DFT results

According to ωB97M-V//ωB97X-D3(BJ) (ωB97X-V for some structures), the gas-phase reaction MoOF4 + cyclo[OSiH2OSiH2OSiH2] → MoO(OSiH2OSiH2OSiH2F)F3 (second reactant: a molecular model of a siloxane ring of three Si; surface modeled: silica) (remark: not checked against measurements) has an activation enthalpy at 298 K (from separated reactants, singlet path) of 17.4 kJ/mol.
According to r2SCAN-D4//ωB97X-D3(BJ), the gas-phase reaction WF6 + cyclo[OSiH2OSiH2OSiH2] → W(OSiH2OSiH2OSiH2F)F5 (second reactant: a molecular model of a siloxane ring of three Si; surface modeled: silica) (remark: not checked against measurements; part of the path wasn't followed, so the barrier may be higher) has an activation enthalpy at 298 K (from separated reactants, singlet path) of 68.3 kJ/mol.
According to CCSD(T)//PBE0-D3(BJ), the gas-phase reaction CoCp2 + H2 → CoCpH + CpH (remark: not checked against measurements; the saddle lies below the separated products; a ground state's spin is unsure; a large T1 diagnostic; the products need a change of spin; oxidative addition wasn't searched) has an activation enthalpy at 298 K (one step, from separated reactants) of 159.4 kJ/mol.
According to CCSD(T)//PBE0-D3(BJ), the gas-phase reaction GeMe3(NEtMe) → GeMe3(NHMe) + C2H4 (remark: not checked against measurements) has an activation enthalpy at 298 K (one step) of 257.5 kJ/mol.
At the ωB97M-V//PBE0-D3(BJ) level, the gas-phase reaction ZnH(OSiMe3) → Zn + SiMe3(OH) (remark: not checked against measurements) shows an activation enthalpy at 298 K (one step) of 289.7 kJ/mol, a Gibbs energy of activation at 298 K and 1 bar (one step) of 287 kJ/mol, a Gibbs energy of activation at 500 K and 1 bar (one step) of 286 kJ/mol and a Gibbs energy of activation at 700 K and 1 bar (one step) of 285 kJ/mol.
According to ωB97M(2)//PBE0-D3(BJ), the gas-phase reaction InH2Et → InH + C2H6 (remark: not checked against measurements) has an activation enthalpy at 298 K (one step) of 240.2 kJ/mol.
According to ωB97M(2)//PBE0-D3(BJ), the gas-phase reaction ZnMe(OMe) → ZnHMe + HCHO (remark: not checked against measurements) has an activation enthalpy at 298 K (one step) of 158.5 kJ/mol.
According to rev-vdW-DF2//PBE0-D3(BJ), the gas-phase reaction PtO2 → Pt + O2 (remark: the same calculation in ωB97M-V missed its lab check on main-group barriers) has an activation enthalpy at 298 K (one step) of 398.7 kJ/mol.